First-principles data

At the r²SCAN+rVV10 level, a freestanding ZrO$_2$ membrane with (001) faces and 6 cation layers, derived from the antipolar orthorhombic Pbca polymorph (indexed using lattice constants 10.1 × 5.3 × 5.1 Å, uncoated, 1 V_O and 2 Zr-site Al per lateral cell of 53 Å², dopants confined to the outermost cation plane) (remark: not checked against measurements) shows a mean effective coordination number of Al of 4.3, a mean bond length of Al of 1.828 Å, a mean Bader charge of Al of 2.49 e, a shortest distance from Al to Al of 3.77 Å, a shortest distance from Al to O vacancy of 2.51 Å and a mean change in the bond vectors far from the dopants of 0.02 Å.